Simulation summary

According to r²SCAN+rVV10, a gain peak (mostly the antisymmetric deformation of CH3 bonded to N; the lower in wavenumber of 2 such) in the infrared difference spectrum (after less before, reacting groups only, field normal to the surface, 20 cm-1 line width) of the step Si-H* + Hf(NEtMe)4 → Si-Hf(NEtMe)3* + HNEtMe on Si(100)-(2×1), with one H on each dimer atom (1.2 nm² cell) (remark: not checked against measurements; this method's intensities are noisy on Si and Ge, and weak ones by twofold or more; the product may have lower forms) has an IR intensity gain per cell, expressed as a single line of equal peak height of 5.7 km/mol.